DFT results

PBE run on Tl2HF, two-dimensional crystal (remark: doubtful: the cell and its end members may not have kept one structure) finished: energy of mixing from TlF and TlH as such sheets = 11.33 meV/atom
PET-MAD-S 1.6 (machine-learned potential) run on Tl4H3F, two-dimensional crystal (remark: doubtful: the cell and its end members may not have kept one structure) finished: energy of mixing from TlF and TlH as such sheets = 7.397 meV/atom